DFT results

When VW3CN3 (Pmm2) is calculated with PET-OMat-S (machine-learned potential), the frequency of the lowest Γ-point optical mode (negative values denote imaginary frequencies) is 99.70 cm-1. When cubic SrLaCuIn (#216) is calculated with r2SCAN-L, the average DOS within approximately ±0.2 eV of the Fermi level is 0.760 states/eV per atom and the ⟨v_F⟩ is 3.940 10⁵ m/s. When Li2SrS2 (P-3m1) is calculated with DFT (PBEsol), the frequency of the lowest Γ-point optical mode (negative values denote imaginary frequencies) is 157.4 cm-1, the κ_l,avg (300 K) is 6.705 W m-1 K-1, the κ_ph(300 K) perpendicular to the c axis is 6.806 W m-1 K-1, the lattice thermal conductivity parallel to c (300 K) is 6.502 W m-1 K-1, the average lattice thermal conductivity of the isotopically pure crystal at room temperature is 6.776 W m-1 K-1 and the mean high-frequency relative permittivity is 4.444. We ran DFT-LDA on ScYN2 (P4/nmm) and found that its frequency of the lowest Γ-point optical mode (negative values denote imaginary frequencies) is 130.5 cm-1. We ran DFT (PBEsol) on Cs2PbMnBr6 (P-3m1) and found that its formation energy per atom is -1.4 eV/atom. When orthorhombic GaAl4PAs4 (#44) is calculated with r2SCAN+D3(BJ)-ATM+SOC (remark: doubtful), the electron band mass is 0.33 m_0. We ran WC on monoclinic YScAg4 (#12) and found that its theoretical band-gap energy is 0.0 eV. We ran DFT (PBEsol) on CaNi2InZn2 (P-3m1) and found that its frequency of the lowest Γ-point optical mode (negative values denote imaginary frequencies) is 95.89 cm-1.